Computed values

NiPbBi2 (space group Pnma), (102) surface, no spin; DFT-r2SCAN; surface energy: 0.20 J/m²
platinum gallium silicide (Pt3Ga2Si4) (space group P-3m1, no. 164), (01-13) surface plane; DFT-r2SCAN; work function: 4.95 eV
La3AsTe3 (space group Pnma, no. 62); r2SCAN+rVV10; elongation of the equilibrium shape: 1.04; flatness of the equilibrium shape: 1.24; share of the equilibrium shape on its main form of face: 22 %; mean surface energy of the equilibrium shape: 0.69 J/m²; formation energy of a 5 nm particle: -1.597 eV per atom; sphericity of the equilibrium shape: 0.94
iron cobalt gallium telluride (Fe2Co2GaTe) (space group P-6, no. 174); DFT-r2SCAN; mean surface energy of the equilibrium shape: 0.84 J/m²; share of the equilibrium shape on its main form of face: 65 %; flatness of the equilibrium shape: 1; elongation of the equilibrium shape: 1.75; sphericity of the equilibrium shape: 0.89; formation energy of a 5 nm particle: 0.144 eV per atom
Na2ZnSiO4 (space group Pc); r2SCAN+rVV10; bulk modulus: 87 GPa
Cs4Li3MgSbTe3 (space group P21/m), (001) surface; r2SCAN+rVV10; semilocal electron affinity: 0.22 eV; semilocal ionisation energy: 1.77 eV
MgPTe3 (space group R-3, no. 148), H(i); the study of a defect (r2SCAN+rVV10, against HSE06's band edges); defect's formation energy in mid-gap, under the growth that favours it: 1.54 eV
Ca3HfP2Se2 (space group R-3m, no. 166); r2SCAN+rVV10; density: 4.68 g/cm³; energy above competing phases: 42 meV/atom; cohesive energy: 5.09 eV/atom